Computed values

Li2ZrF6 [P-31m] by HISS -> calculated minimum vertical band gap 10.41 eV